Computed values

| formula | symmetry | case | functional | remark | defect formation energy relative to the lowest-energy O site at the Ru-rich limit where a native defect becomes spontaneous [eV] | defect formation energy relative to the lowest-energy O site at the Si-rich limit where a native defect becomes spontaneous [eV] | relative formation energy of O (most stable site = 0) at chemical potentials midway between the two limits [eV] |
|---|---|---|---|---|---|---|---|
| ruthenium monosilicide (RuSi) | No. 221 | V(Si)–O(i) center | r2SCAN meta-GGA | not checked against measurements | 0.82 | 2.29 | 1.56 |